Simulation summary

With HSE, we obtain for MgSe (R-3m) a calculated band gap of 3.34 eV. Measurements on MgSe (zinc blende, F-43m) find a band gap of 4.05 eV (300 K).
With HSE, we obtain for InNp2F8 (C2/m) a calculated band gap of 0.28 eV.
With r²SCAN, we obtain for CrNi5Rh6 (Cmmm) a calculated band gap of 0.00 eV.
Calculations on MgGaRhO4 (P4122) with r²SCAN yield a calculated band gap of 1.59 eV.
Calculations on Ag(C2H6N2S)(CN) (P-1) with r2SCAN+rVV10 yield a calculated band gap of 3.39 eV.
Calculations on NbPd2 (Immm) with r²SCAN yield a calculated band gap of 0.00 eV.
With HSE, we obtain for YZr2N3 (P-3m1) a calculated band gap of 0.00 eV.
Calculations on ZnCN3H6I3 (P1) with HSE yield a calculated band gap of 3.69 eV.